a mean-field microkinetic model on r2SCAN+rVV10//rev-vdW-DF2 (worse than guessing on published processes) run on thermal ALD of CoSi on Co/Si-terminated CoSi(100) from CoCp2, then Si2H6, doses: 10 Pa for 2 s then 100 Pa for 10 s, with 5 s purges (remark: this model missed its lab check; growth from the precursor alone may be false; the model has no sink for the precursor's carbon, so any that stays limits growth; the slab's lower magnetic state isn't used; no growth of CoSi, with solid SiC favoured; that may be false, as this functional puts deposition too far uphill) finished: net Co growth per cycle (400 °C) = 0.00 atoms/nm², net Si growth per cycle (400 °C) = 0.0062 atoms/nm²
a mean-field microkinetic model on r2SCAN+rVV10//rev-vdW-DF2 (worse than guessing on published processes) run on thermal-mode ALD Co on Co(0001) (precursor: CoCl2, co-reactant: CH3CH2OH), doses: 10 Pa for 2 s then 100 Pa for 10 s, with 5 s purges (remark: this model missed its lab check; growth may be false or begin too cold, as the functionals may put it too far downhill; no growth of Co, with solid CoCl2 favoured) finished: net Co growth per cycle (100 °C) = 0.00 atoms/nm², net Co growth per cycle (200 °C) = 0.00 atoms/nm²